formula	space group	system	functional	remark	result
tetragonal Pt2Si (101) surface	-	t_film = 9.9 Å	DFT (PBE)	-	E_surf 1.24 J m⁻²
ordered W0.5Mo0.5ZrSe4	Pmm2	-	r2SCAN meta-GGA	-	calculated band-gap energy 0.00 eV
CInNbTi (11-20) surface	P-6m2	t_film = 4.7 Å	r2SCAN meta-GGA	-	work function φ 3.83 eV
CHf4N3	Pm-3m	-	WC	-	DOS near EF (about ±0.4 eV) 0.255 states/eV per atom
BaBrPYb (11-20) surface	R3m	t_film = 6.7 Å	DFT (PBE)	-	average nearest-neighbor distance ⟨dNN⟩ 2.879 angstrom; geometric slab thickness excluding atomic radii 4.805 angstrom; shortest interatomic distance 2.731 angstrom
AlS	-	germanium on the aluminum site (Ge(Al)) in a sheet, 1-in-18 replacement	HSE06 hybrid DFT	doubtful	ionization potential 3.98 eV
Sn4TeSSe2	-	sheet	HSE06@PBE	-	electron affinity χ 3.25 eV
B2Fe (100) surface	Pnma	t_film = 4.8 Å	DFT (PBEsol)	-	E_surf 3.06 J m⁻²